Calculated properties

crystal  space group  functional  second-order elastic constant C44 [GPa]  Poisson's ratio (Hill)  polycrystalline longitudinal sound velocity [km/s]  polycrystalline transverse sound velocity [km/s]  θD from elastic constants [K]
tetragonal WCaS4  I4_1/a  PET-MAD-S 1.6 (machine-learned potential)  15.82  0.329  4.047  2.044  236.3